DFT results

1. InAlP2:Sn (P-4m2, 12.5% of In sites, [Sn] = 1.4×10²¹ cm⁻³), periodically doped ordered alloy, neutral dopants in the -42m-symmetric configuration, cell held at the pristine r2SCAN size and shape: r²SCAN (remark: not checked against measurements) mean NN distance d_NN of Sn 2.579 angstrom, displacement of the Sn atom from its ideal lattice site 0.00 angstrom, avg. NN bond length of the replaced host atom (undoped) 2.538 angstrom